{"formula": "perovskite compound BiAlO3", "case": "unstressed R3c structure, pseudo-cubic axes ordered a ≤ b ≤ c", "xc": "r2SCAN+rVV10", "remark": "not checked against measurements", "mean polar off-centring of aluminum along the a axis [Å]": 0.087, "b component of the average Al polar displacement [Å]": 0.087, "average Al polar off-centering along c [Å]": 0.087}